Simulation summary

r²SCAN+rVV10 run on amorphous SiO2 with 4.1 OH per nm², band of the Si-O stretch of OH bonded to Si (the lower in wavenumber of 2 such; 2 modes per cell) at the reacting site after the step O-H* + Si(nPr)(OMe)3 → O-Si(OMe)3* + C3H8, 1.5 nm² cell (remark: such values missed their lab check in r2SCAN+rVV10; one small patch, and a learned potential made the glass; the product may have lower forms) finished: lowest harmonic frequency in the band = 925 cm-1, harmonic wavenumber of the highest mode in the band = 941 cm-1